DFT results

## monoclinic BeCs₂O₂ (011) surface (P2₁/c, #14)
r2SCAN meta-GGA results
surface energy: 0.17 J/m^2

## monoclinic Y₂Se₃O₁₀ (110) surface (C2/c, #15)
r2SCAN meta-GGA results
surface energy: 0.24 J/m^2